Calculations on the B-precovered Ru(10$\bar{1}$5) slab (10.6 B atoms/nm²) with adsorbed Ru(acac)3 (1.69 nm² cell, acac: acetylacetonate) with optB88-vdW//rev-vdW-DF2 (remark: the same calculation in rev-vdW-DF2 missed its lab check on clean surfaces; the surface itself rearranges; the program warned about an electronic state; the search may have missed a lower arrangement of the layer; the clean surface was searched harder than the layer; it binds differently on the clean surface) yield a change in adsorption energy from the clean surface (positive if weaker) of 2.48 eV. With optB88-vdW//rev-vdW-DF2, we obtain for MoOF$_4$ on Mo(110) with 10.7 preadsorbed F atoms per nm² (surface cell area 1.12 nm²) (remark: the same calculation in rev-vdW-DF2 missed its lab check on clean surfaces; the layer rearranges into a higher form than its reference, and a lower one may exist; an adsorbed state may be short-lived; it may split as it lands; the layer has a lower arrangement that the search missed) a change in adsorption energy from the clean surface (positive if weaker) of 1.29 eV.